First-principles data

transition-state theory on optB88-vdW//r²SCAN+rVV10 predicts that HfCl4 adsorbed on a full inhibitor layer of aniline (bound by aniline → C6H6N* + H*; 1.4 per nm²) on amorphous SiO2 after drying, with exposed, strained Si and a free OH coverage of 1.4 per nm² (cell footprint 1.45 nm², gas pressure set to 10 Pa) (remark: not checked against measurements; one patch of a glass that a learned potential made; the slab has a lower form; with estimated vibrations) has a base-10 logarithm of the equilibrium fractional coverage of the intact adsorbate at 250 °C, without reactions of -2.5. transition-state theory on HSE06-D3(BJ)//r²SCAN+rVV10 gives (cyclopentadienyl)tris(dimethylamido)hafnium adsorbed on a full inhibitor layer of 1,3-dimethylimidazol-2-ylidene (bound by IMe + H* → C5H9N2*; 0.8 per nm²) on amorphous HfO2 surface bearing 6.7 OH groups per nm² (cell footprint 1.19 nm², gas pressure set to 10 Pa) (remark: not checked against measurements; it binds more strongly between the inhibitors; one patch of a glass that a learned potential made; with estimated vibrations) a base-10 logarithm of the equilibrium fractional coverage of the intact adsorbate at 250 °C, without reactions of -7.1. transition-state theory on ωB97M-V//r²SCAN+rVV10 gives butylsilane adsorbed on amorphous Al2O3 with 7.2 OH per nm² (1.11 nm² cell, gas at 10 Pa) (remark: not checked against measurements; includes a surface proton's move; one patch of a glass that a learned potential made; the slab has a lower form) a base-10 logarithm of the equilibrium fractional coverage of the intact adsorbate at 250 °C, without reactions of -5.9. transition-state theory on rev-vdW-DF2//r²SCAN+rVV10 predicts that bis(cyclopentadienyl)dimethylhafnium adsorbed on a full inhibitor layer of butylphosphonic acid (bound by BuPO3H2 → PC4H10O3* + ½ H2; 5.4 per nm²) on bare W(110) (1.48 nm² cell, gas at 10 Pa) (remark: not checked against measurements; with estimated vibrations) has a base-10 logarithm of the equilibrium fractional coverage of the intact adsorbate at 250 °C, without reactions of -9.7. transition-state theory on optB88-vdW//r²SCAN+rVV10 predicts that tricarbonyl(2,3-dimethylbutadiene)ruthenium adsorbed on a full inhibitor layer of trimethoxy(propyl)silane (bound by Si(nPr)(OMe)3 → SiC6H15O3* + ½ H2; 1.9 per nm²) on Ru (0001), bare (cell footprint 1.57 nm², gas pressure set to 10 Pa) (remark: not checked against measurements; with estimated vibrations) has a base-10 logarithm of the equilibrium fractional coverage of the intact adsorbate at 250 °C, without reactions of -8.9. transition-state theory on r²SCAN+rVV10 predicts that H2 adsorbed on amorphous Si3N4 with 4.3 NH2 and 4.3 NH per nm², carrying the product of RuO4 → RuO4* (with new covalent bonds) (cell footprint 1.16 nm², gas pressure set to 10 Pa) (remark: not checked against measurements; one patch of a glass that a learned potential made; the precursor's own reaction is doubtful; the slab has a lower form) has a base-10 logarithm of the equilibrium fractional coverage of the intact adsorbate at 250 °C, without reactions of -7.7. transition-state theory on rev-vdW-DF2//r²SCAN+rVV10 gives (cyclopentadienyl)tris(dimethylamido)hafnium adsorbed on a full inhibitor layer of 1-hexyne (bound by BuCCH → C6H9* + ½ H2; 6.1 per nm²) on Cu (111), bare (cell footprint 1.48 nm², gas pressure set to 10 Pa) (remark: not checked against measurements; with estimated vibrations) a base-10 logarithm of the equilibrium fractional coverage of the intact adsorbate at 250 °C, without reactions of -12.0. transition-state theory on HSE06-D3(BJ)//r²SCAN+rVV10 gives TiCl4 adsorbed on a full inhibitor layer of butanethiol (bound by BuSH + OH* → C4H9S* + H2O; 2.7 per nm²) on amorphous TiO2 surface bearing 4.1 OH groups per nm² (cell footprint 1.46 nm², gas pressure set to 10 Pa) (remark: not checked against measurements; one patch of a glass that a learned potential made; with estimated vibrations) a base-10 logarithm of the equilibrium fractional coverage of the intact adsorbate at 250 °C, without reactions of 0.0. transition-state theory on optB88-vdW//r²SCAN+rVV10 gives MoO2Cl2 adsorbed on a full inhibitor layer of trimethoxy(propyl)silane (bound by Si(nPr)(OMe)3 + H* → SiC5H13O2* + CH4O; 2.3 per nm²), less one molecule per cell, on hydroxylated m-ZrO2(-111) with 4.5 bridging OH/nm² (cell footprint 1.33 nm², gas pressure set to 10 Pa) (remark: not checked against measurements; with estimated vibrations) a base-10 logarithm of the equilibrium fractional coverage of the intact adsorbate at 400 °C, without reactions of 0.0. transition-state theory on r²SCAN+rVV10 predicts that (dimethylamino)trimethylsilane adsorbed on Ge(100)-(2×1), with one H on each dimer atom (1.28 nm² cell, gas at 10 Pa) (remark: not checked against measurements) has a base-10 logarithm of the equilibrium fractional coverage of the intact adsorbate at 250 °C, without reactions of -9.1. transition-state theory on r²SCAN+rVV10 gives tricarbonyl(trimethylenemethane)ruthenium adsorbed on a full inhibitor layer of bis(dimethylamino)dimethylsilane (bound by SiMe2(NMe2)2 + H* → SiC4H12N* + C2H7N; 1.9 per nm²) on disordered RuO2 layer on Ru(0001), with 3.8 OH per nm² (a model of ruthenium's native oxide) (cell footprint 1.57 nm², gas pressure set to 10 Pa) (remark: not checked against measurements; one patch of a glass that a learned potential made; with estimated vibrations) a base-10 logarithm of the equilibrium fractional coverage of the intact adsorbate at 250 °C, without reactions of -8.1. transition-state theory on rev-vdW-DF2//r²SCAN+rVV10 gives bis(ethylcyclopentadienyl)ruthenium adsorbed on a full inhibitor layer of acetylacetone (enol) (bound by Hacac + OH* → C5H7O2* + H2O; 3.1 per nm²), less one molecule per cell, on amorphous Ta2O5 surface bearing 4.7 OH groups per nm² (cell footprint 1.27 nm², gas pressure set to 10 Pa) (remark: not checked against measurements; one patch of a glass that a learned potential made; the slab has a lower form; with estimated vibrations) a base-10 logarithm of the equilibrium fractional coverage of the intact adsorbate at 250 °C, without reactions of -5.8. transition-state theory on r²SCAN+rVV10 gives Mo(CO)6 adsorbed on a full inhibitor layer of 2,2,6,6-tetramethyl-3,5-heptanedione (enol) (bound by Hthd → C11H19O2* + ½ H2; 1.3 per nm²), less one molecule per cell, on Mo (110), bare (cell footprint 1.54 nm², gas pressure set to 10 Pa) (remark: not checked against measurements; the adsorbed molecule has taken so much charge that it has all but reacted; with estimated vibrations) a base-10 logarithm of the equilibrium fractional coverage of the intact adsorbate at 250 °C, without reactions of 0.0. transition-state theory on r²SCAN+rVV10 gives bis(cyclopentadienyl)ruthenium adsorbed on a full inhibitor layer of butanal (bound by butanal → C4H7O* + ½ H2; 5.6 per nm²) on clean TiN(100) (cell footprint 1.78 nm², gas pressure set to 10 Pa) (remark: not checked against measurements; with estimated vibrations) a base-10 logarithm of the equilibrium fractional coverage of the intact adsorbate at 250 °C, without reactions of -7.2. transition-state theory on rev-vdW-DF2//r²SCAN+rVV10 gives MoO2Cl2 adsorbed on a full inhibitor layer of butanal (bound by butanal → C4H7O* + H*; 3.8 per nm²), less one molecule per cell, on bare C54 TiSi2(001) surface (cell footprint 1.57 nm², gas pressure set to 10 Pa) (remark: not checked against measurements; the slab has a lower form; with estimated vibrations) a base-10 logarithm of the equilibrium fractional coverage of the intact adsorbate at 400 °C, without reactions of 0.0. transition-state theory on optB88-vdW//r²SCAN+rVV10 gives bis(ethylcyclopentadienyl)ruthenium adsorbed on a full inhibitor layer of (dimethylamino)trimethylsilane (bound by SiMe3(NMe2) + H* → SiC3H9* + C2H7N; 2.7 per nm²) on amorphous WO3 with 4.1 OH per nm² (a model of tungsten's native oxide) (1.46 nm² cell, gas at 10 Pa) (remark: not checked against measurements; one patch of a glass that a learned potential made; with estimated vibrations) a base-10 logarithm of the equilibrium fractional coverage of the intact adsorbate at 250 °C, without reactions of -6.7.